Computed values

vdW-DF2 predicts that Ge substituting for As (site 1 of 4) in CdIn4As4Se [R3m] (1 in 16) (remark: doubtful: it includes the strain energy of another functional's geometry) has a substitution energy E_sub of 1.00 eV.
PET-OMAD-S (machine-learned potential) predicts that the (010) facet of MgRh3In2 [Cmmm] (film thickness 20.1 Å) has a surface energy per unit area of 1.53 J/m^2.
DFT-HSE06 predicts that the (010) surface of Sc6As2S [C2/m] (5.6 Å film) has a calculated energy band gap of 0.00 eV.
DFT-r2SCAN gives bismuth substituting for copper in orthorhombic Cu2GeSe3 [Imm2] (sublattice concentration 1/10) (remark: doubtful: the average over energy may be far from the value at the Fermi level itself, and can even change the other way) a DOS within ~0.4 eV of E_F of 0.197 states/eV per atom.
DFT-HSE06 predicts that a neutral lanthanum vacancy in La2PdNi3As4 [P-4m2] (30-atom supercell) has a DOS within ~0.4 eV of E_F of 0.411 states/eV per atom.
DFT-r2SCAN gives Co6Al5CdSi3 [C2/m] (close pair) a shortest Cd···Cd pair distance d_min of 2.701 Å.
DFT-HSE06 gives the (100) facet of Ga2BAs3 [I-4m2] (film thickness 3.8 Å) a calculated energy band gap of 1.85 eV.
r2SCAN+rVV10 predicts that lead substituting for thallium (site 1 of 2) in FrTl3I4 [Cmmm] (sublattice concentration 1/12) has a calculated largest eigenvalue gap in the neighborhood of the Fermi level of 2.802 eV and a calculated ε(lowest unoccupied) − ε(highest occupied) of 0.000 eV.
MACE-MPA-0 (machine-learned potential) gives Mg2VO4 [Fd-3m] a compression modulus of 156 GPa.
DFT-r2SCAN predicts that IrRhZnIn [P-43m] has a polycrystalline longitudinal sound velocity of 4.868 km/s, a S-wave velocity of the polycrystalline material of 2.539 km/s and an elastic-constant Debye temperature T_D of 343.0 K.
DFT-HSE06 predicts that the (11-20) facet of CaZnSbH [R-3m] (film thickness 6.5 Å) has an ionization potential (IP) of 4.58 eV.
DFT (LDA) predicts that the (010) surface of Co3Si [Cmcm] (11.0 Å film) has a calculated energy band gap of 0.00 eV. As measured, bulk Co3Si (phase not stated) has a band gap of 0 eV (metallic, no gap).
DFT-r2SCAN predicts that a neutral astatine vacancy in Cs2NaLuAt6 [Fm-3m] (30-atom supercell) has a mean outward displacement of first-shell atoms from the defect site of -0.896 Å and a largest displacement of a host atom of 1.511 Å.
DFT-r2SCAN predicts that a neutral platinum vacancy (site 1 of 4) in Mn2Pt9Pd [P4/mmm] (48-atom supercell) (remark: doubtful) has a total magnetic moment per cell of 40.19 μB.
HSE06+D3(BJ) gives Ta2WMoS8 [P-6m2] (remark: doubtful: it includes the strain energy of another functional's geometry) an enthalpy of formation of -1.11 eV atom⁻¹.
r2SCAN+rVV10 gives Au2Cu [I4/mmm] a DOS within ~0.2 eV of E_F of 0.256 states/eV per atom and a mean carrier speed at the Fermi energy of 11.07 10⁵ m/s.